Calculated properties

r2SCAN+rVV10 run on Hg1 O8 Te2 U1 (space group C2/m, No. 12) finished: hole eff. mass (29° from ab-plane normal) = 0.74 m₀, effective mass of holes in a direction inclined at 10° to [10−1] = 2.0 m₀, b-axis hole mass mh,b = 2.1 m₀
r²SCAN run on monoclinic RbH2PO4 (space group P21/c) finished: average QTAIM charge of Rb = 0.91 e, average QTAIM charge of H = 0.67 e, average QTAIM charge of P = 3.87 e, average QTAIM charge of O = -1.53 e
r2SCAN+rVV10 run on Al2 Ba5 S8 (space group Cmce, No. 64) finished: formation energy from the elements = -2.15 eV per atom
r²SCAN run on Cu2 Ge1 Pd1 S4 (space group I-42m, No. 121) finished: imaginary part of the interband dielectric function at 3 eV = 3.3, imaginary part of the interband dielectric function at 5 eV = 8.4